Simulation summary

We ran r²SCAN on HfPt6Sb (P4/mmm) and found that its ε1 at 633 nm is 15 and its imaginary dielectric function ε2(633 nm) is 29. We ran r²SCAN on HfPd2Zn (P4/mmm) and found that its ε1 at 633 nm is -0.06 and its imaginary dielectric function ε2(633 nm) is 11. We ran r²SCAN+rVV10 on PtTe2Br (C2/m) and found that its ε1 at 633 nm is 11 and its imaginary dielectric function ε2(633 nm) is 17. When Sc2Pt5Au (Pbam) is calculated with r²SCAN, the ε1 at 633 nm is 29 and the imaginary dielectric function ε2(633 nm) is 41.